DFT results

aluminium trichloride (space group R$\bar{3}$, no. 148), at 3 GPa | HSE06+D3(BJ) | computed band gap 6.7 eV
Ga$_3$AlAsSb$_3$ (space group Pmm2, no. 25) | HSE06 | computed band gap 0.8 eV
Hg3Be5S5Se3 (space group P3m1) | sX-LDA | computed band gap 0.0 eV
K$_2$VCl$_3$F (space group Immm, no. 71) | HSE06 (remark: not the ground state) | computed band gap 3.2 eV
B$_4$NP$_2$As (space group Pm, no. 6) | r2SCANh | computed band gap 1.0 eV
Ca$_2$AuO$_2$Br (space group R$\bar{3}$m, no. 166), -1.5% biaxial strain parallel to (0001) | DD-RSH-CAM | computed band gap 5.0 eV
tantalum(III) nitride (space group I4$_1$md, no. 109), under biaxial strain of +2.4% in the (001) plane, other dimensions fixed | GW (G0W0 from HSE06) | computed band gap 1.0 eV [observed: unstrained TaN (ε, hexagonal, P-62m): band gap = 0 eV (a metal, no gap)]
SrGaBS$_4$ (space group P4/nbm, no. 125) | r2SCAN0 | computed band gap 4.6 eV
Ge$_7$C (space group Amm2, no. 38), -0.8% biaxial strain parallel to (001) | r2SCAN | computed band gap 0.0 eV
Sc2AlN3 (space group Immm) | PBEsol | computed band gap 0.4 eV
AlCrO$_2$Cl$_2$ (space group Pmm2, no. 25) | HSE06+D3 | computed band gap 3.8 eV
Gd3ScO (space group Pm-3m), -2.4% biaxial strain in the (001) plane | HSE06 (remark: not the ground state) | computed band gap 0.0 eV
YTiB4 (space group Immm), on the lattice of YZrB4 | HSE06 | computed band gap 0.0 eV
AlGa$_3$S$_4$F$_4$ (space group P3m1, no. 156) | HSE06+D3(BJ) | computed band gap 4.8 eV
K2CaCdSb2 (space group P-4m2), +2.4% uniaxial strain along [100], other dimensions held | HSE06 | computed band gap 1.2 eV
Mg$_3$NiO$_4$ (space group Pm$\bar{3}$m, no. 221) | DD-RSH-CAM | computed band gap 6.4 eV
Cs$_2$SiCl$_5$I (space group I4mm, no. 107) | HSE06 | computed band gap 3.4 eV
Sc$_3$Hf$_2$ZrIr$_6$ (space group C2/m, no. 12) | N12 | computed band gap 0.0 eV
FeAl2 (space group Fmmm) | r2SCAN (remark: doubtful) | computed band gap 0.0 eV
ScNi$_2$Ge$_2$ (space group I4/mmm, no. 139) | LDA | computed band gap 0.0 eV
BaAg$_2$O$_2$ (space group I4$_1$/amd, no. 141) | TASK | computed band gap 2.7 eV
Mg4SeTe3 (space group I-42m) | r2SCAN | computed band gap 2.9 eV
Pb2SnCdSe4 (space group Pm) | PBE0 | computed band gap 2.1 eV
Ag$_2$ZnSnTe$_4$ (space group I$\bar{4}$, no. 82), +0.75% biaxial strain parallel to (001) | HSEsol | computed band gap 0.9 eV